Computed values

Pd2In2Ga intermetallic (Cm, No. 8)
functional: DFT (r2SCAN)
density: 8.980 g/cm³
mean distance to the nearest neighbour: 2.646 Å
mean distance from In to its 6 nearest neighbours: 2.774 Å
mean distance from Ga to its 6 nearest neighbours: 2.810 Å

CoNi2CuPt (C2)
functional: DFT (r2SCAN)
density: 12.15 g/cm³
mean distance to the nearest neighbour: 2.517 Å
lattice constant a: 4.444 Å
lattice constant b: 12.78 Å
lattice constant c: 4.458 Å
β of the conventional cell: 110.2 °

KVHFCl2 (Pmmm, No. 47)
functional: DFT-PBEsol
density: 2.684 g/cm³
mean distance to the nearest neighbour: 2.228 Å
mean distance from F to its 2 nearest neighbours: 1.904 Å
mean distance from H to its 2 nearest neighbours: 1.823 Å

In2Al2BAs4P (Cm, No. 8)
functional: hybrid DFT (HSE06)
density: 4.692 g/cm³
mean distance to the nearest neighbour: 2.332 Å
lattice constant a: 13.04 Å
lattice constant b: 3.927 Å
lattice constant c: 9.811 Å
β of the conventional cell: 118.3 °

Pt9Ag2Au4 (P-1)
functional: DFT-PBEsol
density: 19.53 g/cm³
mean distance to the nearest neighbour: 2.783 Å
lattice constant a: 4.827 Å
lattice constant b: 4.827 Å
lattice constant c: 11.74 Å
mean distance from Au to its 12 nearest neighbours: 2.812 Å

ZrNb2Ti3Ge2Si (Amm2)
functional: DFT (r2SCAN)
density: 6.541 g/cm³
mean distance to the nearest neighbour: 2.616 Å
lattice constant a: 3.659 Å
lattice constant b: 11.98 Å
lattice constant c: 6.878 Å
mean distance from Zr to its 11 nearest neighbours: 2.939 Å

lanthanum rhodium oxide (LaRh2O6) (P-31m, No. 162)
functional: DFT (r2SCAN)
density: 6.100 g/cm³
mean distance to the nearest neighbour: 2.017 Å
lattice constant a: 5.193 Å
lattice constant c: 5.137 Å
mean distance from Rh to its 6 nearest neighbours: 1.966 Å

BeZn2CdSeTe3 (Cm)
functional: hybrid DFT (HSE06)
density: 5.447 g/cm³
mean distance to the nearest neighbour: 2.506 Å
lattice constant a: 15.70 Å
lattice constant b: 4.227 Å
lattice constant c: 7.369 Å
β of the conventional cell: 117.1 °

Cu2CdSiO4 (Pmn21, No. 31)
functional: DFT (r2SCAN)
density: 5.789 g/cm³
mean distance to the nearest neighbour: 1.794 Å
lattice constant a: 6.457 Å
lattice constant b: 5.222 Å
lattice constant c: 5.641 Å
mean distance from Cd to its 3 nearest neighbours: 2.219 Å

Ta2Au intermetallic (I4/mcm, No. 140)
functional: DFT (r2SCAN)
density: 17.02 g/cm³
mean distance to the nearest neighbour: 2.684 Å
lattice constant a: 6.515 Å
lattice constant c: 5.139 Å
mean distance from Ta to its 5 nearest neighbours: 2.786 Å

VW2Pd12 (I4/m)
functional: DFT (r2SCAN)
density: 12.73 g/cm³
mean distance to the nearest neighbour: 2.712 Å
lattice constant a: 6.219 Å
lattice constant c: 11.44 Å
mean distance from V to its 12 nearest neighbours: 2.739 Å
mean distance from W to its 12 nearest neighbours: 2.741 Å

TiRhCu intermetallic (Cmcm, No. 63)
functional: DFT (r2SCAN)
density: 8.342 g/cm³
mean distance to the nearest neighbour: 2.517 Å
lattice constant a: 4.213 Å
lattice constant b: 8.306 Å
lattice constant c: 4.876 Å
mean distance from Cu to its 12 nearest neighbours: 2.722 Å

Al4AsPSb2 (P2/m, No. 10)
functional: DFT (r2SCAN)
density: 4.712 g/cm³
mean distance to the nearest neighbour: 2.646 Å
mean distance from As to its 6 nearest neighbours: 2.612 Å
mean distance from P to its 6 nearest neighbours: 2.563 Å

Al2GaB3N6 (P31m, No. 157)
functional: DFT-PBEsol
density: 3.996 g/cm³
mean distance to the nearest neighbour: 1.645 Å
lattice constant a: 4.945 Å
lattice constant c: 4.713 Å
mean distance from Al to its 4 nearest neighbours: 1.824 Å
mean distance from Ga to its 4 nearest neighbours: 1.873 Å

Nb2CoIr5 intermetallic (I4/mmm, No. 139)
functional: DFT (r2SCAN)
density: 17.37 g/cm³
mean distance to the nearest neighbour: 2.727 Å
lattice constant a: 5.479 Å
lattice constant c: 7.679 Å
mean distance from Ir to its 12 nearest neighbours: 2.731 Å
mean distance from Co to its 12 nearest neighbours: 2.731 Å

titanium vanadium nitride (TiVN) (Cmmm, No. 65)
functional: DFT (r2SCAN)
density: 5.465 g/cm³
mean distance to the nearest neighbour: 2.002 Å
mean distance from Ti to its 3 nearest neighbours: 2.064 Å
mean distance from V to its 3 nearest neighbours: 1.987 Å